Computed values

We ran G0W0@r2SCAN (with r2SCAN's spin-orbit coupling added) on PbSO3 [P21/m] and found that its calculated minimum direct band gap (G0W0+SOC) is 4.65 eV and its calculated E_g,dir − E_g (G0W0+SOC) is 0.00 eV.
We ran G0W0@r2SCAN (with r2SCAN's spin-orbit coupling added) on KTaO3 [Pm-3m] and found that its calculated minimum direct band gap (G0W0+SOC) is 4.40 eV and its calculated E_g,dir − E_g (G0W0+SOC) is 0.65 eV.